ZrTiW2N5 (zirconium titanium tungsten nitride) [R3m]
functional: r2SCAN meta-GGA
mean atomic volume: 10 Å3/atom

Al2C (aluminum carbide) [P6_3/mmc], interstitial H atom (H_i)
functional: the study of a defect (r2SCAN, against HSE06's band edges)
defect formation energy at mid-gap under the most favorable growth conditions: 0.66 eV

intermetallic LaCuZn [Pnma]
functional: r2SCAN meta-GGA
mean atomic volume: 21 Å3/atom

Bi3O4I [P2/c]
functional: HSE06 hybrid DFT
calculated band gap E_g: 3.3 eV

LiCuP2N4 [P2221]
functional: r2SCAN meta-GGA
formation energy per atom: -0.6 eV per atom

cadmium pyrovanadate [C2/m]
functional: G0W0 from r2SCAN
smallest vertical quasi-particle gap at the G₀W₀ level with an r²SCAN reference: 4.61 eV
G₀W₀/r²SCAN gap difference E_g(direct) − E_g(fundamental): 0.26 eV

hexagonal niobium disilicide, (0001) surface plane
functional: learned potential, on a structure that it relaxed and DFT didn't
adsorption energy of CO predicted by a machine-learned interatomic potential on its own optimized structure, with no DFT optimization: -1.42 eV

Ta2VO6 (tantalum vanadium oxide) [P4_2/mnm]
functional: r2SCANh
calculated lowest direct bandgap: 1.33 eV
ρ: 8.16 g/cm³
E_compound − E_competing phases: -54 meV per atom

Rb4Y2ZnHfO8 [Cmce]
functional: G0W0 from r2SCAN
calculated QP gap at the G0W0 level: 5.23 eV

Ag2Al6AsP3S4 [Pmc2_1]
functional: r2SCAN meta-GGA
shear modulus G: 29 GPa
modulus of elasticity: 78 GPa

Cr7IrTa8O32 (chromium iridium tantalum oxide) [P1]
functional: r2SCAN+U
mean atomic volume: 11 Å3/atom

Tl2Ge7S8 [P21/c]
functional: vdW-DF3-opt2
calculated band gap E_g: 0.9 eV